According to HSE06 on r2SCAN geometries, a Zn atom (bonded to 4 O; 3.87 Å from the defect) (the higher in coupling of 2 such) at interstitial H (charge +1; as a hydroxyl; nearest metals Zn at 2.4 Å, Zn at 2.4 Å, Zn at 2.6 Å, Zn at 2.6 Å and In at 2.7 Å) in amorphous In-Zn mixed oxide with a molar In-to-Zn ratio of 1:5 (remark: such values missed their lab check; a learned potential made the glass) has an electric quadrupole interaction constant C_Q(⁶⁷Zn) of 27.7 MHz.
According to HSE06 on r2SCAN geometries, a Zn atom (bonded to 4 O; 3.44 Å from the defect) at interstitial H (charge -1; as H on metal; nearest metals Zn at 1.7 Å, Zn at 1.7 Å, Ga at 2.6 Å, Ga at 3.0 Å and Zn at 3.4 Å) in amorphous Ga-Zn mixed oxide with a molar Ga-to-Zn ratio of 1:1 (remark: such values missed their lab check; a learned potential made the glass; the structure isn't a minimum in HSE06; usually not the lowest form at this charge) has an electric quadrupole interaction constant C_Q(⁶⁷Zn) of 21.3 MHz.
According to LAK on r2SCAN geometries, a Zn atom (neighbours O at 1.88, 1.90 and 2.13 Å; H at 1.63 Å; nearest metal Zn at 2.78 Å; 1.63 Å from the defect) at an O vacancy holding one H (charge -1; as H on metal; the missing O was bonded to 1 In and 2 Zn; nearest metals Zn at 1.9 Å, Zn at 2.0 Å, In at 2.4 Å, In at 2.7 Å and Zn at 2.8 Å) in amorphous In-Ga-Zn oxide (In:Ga:Zn = 5:1:6) (remark: such values missed their lab check; a learned potential made the glass; metals trap two of the electrons, and in HSE06 such forms are almost never as stable as charge +1) has an electric quadrupole interaction constant C_Q(⁶⁷Zn) of 29.3 MHz and a ηQ of 0.68.
According to LAK on r2SCAN geometries, a Zn atom (bonded to 4 O; 3.55 Å from the defect) at an O vacancy (charge +2; the missing O was bonded to 1 In and 3 Zn; nearest metals Zn at 2.5 Å, In at 2.8 Å, Zn at 2.9 Å, Zn at 3.0 Å and Zn at 3.1 Å) in amorphous In-Zn mixed oxide with a molar In-to-Zn ratio of 1:2 (remark: such values missed their lab check; a learned potential made the glass; the sign means little, as η is near 1) has an electric quadrupole interaction constant C_Q(⁶⁷Zn) of 17.3 MHz.
At the r2SCAN meta-GGA level, a Zn atom (bonded to 4 O and 1 H; to 4 O without the defect; 1.90 Å from the defect) at interstitial H (charge -1; as H on metal; nearest metals In at 1.8 Å, Zn at 1.9 Å, Zn at 2.5 Å, Zn at 3.0 Å and Zn at 3.0 Å) in amorphous oxide with a metal composition of In:Ga:Zn = 1:3:6 (remark: such values missed their lab check; a learned potential made the glass; usually not the lowest form at this charge) shows an electric quadrupole interaction constant C_Q(⁶⁷Zn) of 15.1 MHz and a ηQ of 0.60.
At the LAK on r2SCAN geometries level, a Zn atom (bonded to 3 O; to 4 O without the defect; 2.51 Å from the defect) at interstitial H (charge -1; as a hydroxyl; nearest metals Zn at 2.4 Å, Zn at 2.4 Å, Zn at 2.5 Å, In at 2.5 Å and In at 3.1 Å) in amorphous In-Zn mixed oxide with a molar In-to-Zn ratio of 5:1 (remark: such values missed their lab check; a learned potential made the glass; metals trap two of the electrons, and in HSE06 such forms are almost never as stable as charge +1; includes a lasting rearrangement of the glass; the sign means little, as η is near 1) shows an electric quadrupole interaction constant C_Q(⁶⁷Zn) of 14.5 MHz.
According to r2SCAN meta-GGA, a Zn atom (neighbours O at 1.92, 1.92 and 1.96 Å; H at 1.62 Å; nearest metal Ga at 2.85 Å; 1.62 Å from the defect) at interstitial H (charge -1; as H on metal; nearest metals Zn at 1.6 Å, Ga at 1.8 Å, Ga at 2.7 Å, Ga at 2.8 Å and Ga at 2.8 Å) in amorphous Ga-Zn mixed oxide with a molar Ga-to-Zn ratio of 5:1 (remark: such values missed their lab check; a learned potential made the glass; usually not the lowest form at this charge; the sign means little, as η is near 1) has an electric quadrupole interaction constant C_Q(⁶⁷Zn) of -9.2 MHz and a ηQ of 0.93.
According to r2SCAN meta-GGA, a Zn atom (bonded to 3 O and 1 H; to 4 O without the defect; 1.65 Å from the defect) at an O vacancy holding one H (charge -1; as H on metal; the missing O was bonded to 4 Zn; nearest metals Zn at 1.9 Å, Zn at 2.0 Å, Zn at 2.1 Å, Zn at 2.2 Å and Zn at 3.4 Å) in amorphous Ga-Zn mixed oxide with a molar Ga-to-Zn ratio of 1:5 (remark: such values missed their lab check; a learned potential made the glass; it may ionize in a larger cell; metals trap two of the electrons, and in HSE06 such forms are almost never as stable as charge +1; the sign means little, as η is near 1) has an electric quadrupole interaction constant C_Q(⁶⁷Zn) of 14.5 MHz and a ηQ of 0.99.
At the r2SCAN with semicore states level, a Zn atom (bonded to 4 O at 1.92 to 2.04 Å) (the 3rd highest in coupling of 3 such) in amorphous In-Ga-Zn oxide (In:Ga:Zn = 5:1:3) (defect-free, quenched sample 5) (remark: such values missed their lab check; a learned potential made the glass) shows an electric quadrupole interaction constant C_Q(⁶⁷Zn) of -21.4 MHz.
According to HSE06 on r2SCAN geometries, a Zn atom (with a share of the trapped electrons; neighbours O at 1.90, 2.01 and 2.10 Å; nearest metal Zn at 2.49 Å; 4.36 Å from the defect) at interstitial H (charge -1; as a hydroxyl; nearest metals Zn at 2.2 Å, Zn at 2.4 Å, Zn at 2.5 Å, Zn at 2.5 Å and Zn at 2.6 Å) in amorphous In-Zn mixed oxide with a molar In-to-Zn ratio of 1:3 (remark: such values missed their lab check; a learned potential made the glass; it may ionize in a larger cell; metals trap two of the electrons, and in HSE06 such forms are almost never as stable as charge +1) has an electric quadrupole interaction constant C_Q(⁶⁷Zn) of 22.5 MHz and a ηQ of 0.67.
At the LAK on r2SCAN geometries level, a Zn atom (bonded to 5 O; 2.81 Å from the defect) at interstitial H (charge -1; as a hydroxyl; nearest metals Zn at 2.4 Å, In at 2.5 Å, Zn at 2.8 Å, Zn at 2.8 Å and Zn at 2.9 Å) in amorphous In-Zn mixed oxide with a molar In-to-Zn ratio of 2:1 (remark: such values missed their lab check; a learned potential made the glass; it may ionize in a larger cell; metals trap two of the electrons, and in HSE06 such forms are almost never as stable as charge +1; includes a lasting rearrangement of the glass) shows an electric quadrupole interaction constant C_Q(⁶⁷Zn) of -23.1 MHz.
At the r2SCAN meta-GGA level, a Zn atom (bonded to 5 O; 3.20 Å from the defect) at interstitial H (charge -1; as a hydroxyl; nearest metals Zn at 2.4 Å, Zn at 2.5 Å, Ga at 2.6 Å, Zn at 2.7 Å and Ga at 3.2 Å) in amorphous Ga-Zn oxide (Ga:Zn = 1:2) (remark: such values missed their lab check; a learned potential made the glass; the structure isn't a minimum in HSE06; metals trap two of the electrons, and in HSE06 such forms are almost never as stable as charge +1; includes a lasting rearrangement of the glass) shows an electric quadrupole interaction constant C_Q(⁶⁷Zn) of 10.6 MHz and a ηQ of 0.48.
According to LAK on r2SCAN geometries, a Zn atom (neighbours O at 2.01, 2.07 and 2.21 Å; H at 1.63 and 1.79 Å; nearest metal Ga at 2.95 Å; 1.63 Å from the defect) at an O vacancy holding two H (charge 0; as two H on metals; the missing O was bonded to 2 Ga and 2 Zn; nearest metals Zn at 1.7 Å, Ga at 2.0 Å, Ga at 2.2 Å, Zn at 2.4 Å and Zn at 3.5 Å) in amorphous Ga-Zn mixed oxide with a molar Ga-to-Zn ratio of 2:1 (remark: such values missed their lab check; a learned potential made the glass) has an electric quadrupole interaction constant C_Q(⁶⁷Zn) of 8.1 MHz and a ηQ of 0.62.
At the LAK on r2SCAN geometries level, a Zn atom (bonded to 4 O; 3.39 Å from the defect) at interstitial H (charge +1; as a hydroxyl; nearest metals Zn at 2.4 Å, Ga at 2.4 Å, Zn at 2.6 Å, In at 2.7 Å and Ga at 3.3 Å) in amorphous oxide with a metal composition of In:Ga:Zn = 1:1:4 (remark: such values missed their lab check; a learned potential made the glass; includes a lasting rearrangement of the glass) shows an electric quadrupole interaction constant C_Q(⁶⁷Zn) of 34.3 MHz.
At the LAK on r2SCAN geometries level, a Zn atom (neighbours O at 1.99, 2.01, 2.03 and 2.08 Å; nearest metal Zn at 2.96 Å; 2.26 Å from the defect) at interstitial H (charge +1; as a hydroxyl; nearest metals Zn at 2.3 Å, Zn at 2.3 Å, Zn at 2.6 Å, In at 2.6 Å and In at 2.8 Å) in amorphous In-Zn mixed oxide with a molar In-to-Zn ratio of 1:1 (remark: such values missed their lab check; a learned potential made the glass) shows an electric quadrupole interaction constant C_Q(⁶⁷Zn) of 22.3 MHz and a ηQ of 0.45.
According to LAK on r2SCAN geometries, a Zn atom (bonded to 3 O at 1.88 to 1.99 Å) in amorphous In-Ga-Zn oxide (In:Ga:Zn = 2:1:3) (defect-free, quenched sample 3) (remark: such values missed their lab check; a learned potential made the glass) has an electric quadrupole interaction constant C_Q(⁶⁷Zn) of 50.3 MHz.
According to LAK on r2SCAN geometries, a Zn atom (bonded to 4 O at 1.89 to 2.11 Å) in amorphous In-Ga-Zn oxide (In:Ga:Zn = 1:3:2) (defect-free, quenched sample 8) (remark: such values missed their lab check; a learned potential made the glass) has an electric quadrupole interaction constant C_Q(⁶⁷Zn) of -23.0 MHz.
At the HSE06 on r2SCAN geometries level, a Zn atom (bonded to 4 O; 3.61 Å from the defect) at interstitial H (charge -1; as a hydroxyl; nearest metals Ga at 2.4 Å, Zn at 2.6 Å, In at 3.0 Å, Ga at 3.1 Å and Ga at 3.5 Å) in amorphous oxide with a metal composition of In:Ga:Zn = 1:2:1 (remark: such values missed their lab check; a learned potential made the glass; it may ionize in a larger cell; metals trap two of the electrons, and in HSE06 such forms are almost never as stable as charge +1) shows an electric quadrupole interaction constant C_Q(⁶⁷Zn) of 15.9 MHz.
At the HSE06 on r2SCAN geometries level, a Zn atom (bonded to 4 O; 3.95 Å from the defect) at interstitial H (charge +1; as a hydroxyl; nearest metals Ga at 2.3 Å, Zn at 2.3 Å, Zn at 2.7 Å, Ga at 2.8 Å and In at 3.0 Å) in InGaZnO₄ (amorphous, low density, 5.53 g/cm³) (remark: such values missed their lab check; a learned potential made the glass) shows an electric quadrupole interaction constant C_Q(⁶⁷Zn) of -20.9 MHz.
According to LAK on r2SCAN geometries, a Zn atom (bonded to 5 O; 3.92 Å from the defect) at an O vacancy holding two H (charge 0; as two H on metals; the missing O was bonded to 3 Ga and 1 Zn; nearest metals Ga at 1.7 Å, Ga at 2.0 Å, Ga at 2.4 Å, Zn at 2.7 Å and Ga at 3.5 Å) in amorphous oxide with a metal composition of In:Ga:Zn = 1:4:1 (remark: such values missed their lab check; a learned potential made the glass; the sign means little, as η is near 1) has an electric quadrupole interaction constant C_Q(⁶⁷Zn) of -16.7 MHz.
At the r2SCAN meta-GGA level, a Zn atom (bonded to 4 O; 3.71 Å from the defect) at an O vacancy with one H 2.0 Å away (charge -1; as H on metal; the missing O was bonded to 1 In and 2 Ga; the metals nearest to the vacant site are In at 1.5 Å, Ga at 2.0 Å, Ga at 2.6 Å, Zn at 3.3 Å and Ga at 3.4 Å) in amorphous oxide with a metal composition of In:Ga:Zn = 2:3:1 (remark: such values missed their lab check; a learned potential made the glass; it may ionize in a larger cell; metals trap two of the electrons, and in HSE06 such forms are almost never as stable as charge +1) shows an electric quadrupole interaction constant C_Q(⁶⁷Zn) of 19.1 MHz and a ηQ of 0.37.
According to LAK on r2SCAN geometries, a Zn atom (bonded to 4 O; 3.37 Å from the defect) at interstitial H (charge -1; as a hydroxyl; nearest metals Ga at 2.4 Å, Ga at 2.5 Å, In at 2.6 Å, In at 2.9 Å and Ga at 3.3 Å) in amorphous oxide with a metal composition of In:Ga:Zn = 3:2:1 (remark: such values missed their lab check; a learned potential made the glass; metals trap two of the electrons, and in HSE06 such forms are almost never as stable as charge +1) has an electric quadrupole interaction constant C_Q(⁶⁷Zn) of 29.6 MHz.